{"formula": "Sn4InCu2Au", "sg": "P-3m1, trigonal", "xc": "DFT (PBEsol)", "remark": "without LO-TO splitting", "highest optical phonon frequency at Γ [cm^-1]": 187}